Computed values

According to r2SCAN+rVV10, a top Sn atom (originally bonded to 6 F) carrying 3 CF3COO (the surface has 3 F fewer) on SnF4(001) (periodic surface cell, 1.65 nm² in area) (remark: a state may be metastable) has an atomic charge of Sn from Bader analysis of 2.68 e, a summed ligand Bader charge of -1.80 e, an outward movement of the Sn atom of 1.15 Å, a shortest bond length between the Sn atom and the surface of 2.14 Å and a residual coordination number of the Sn atom to the surface of 4.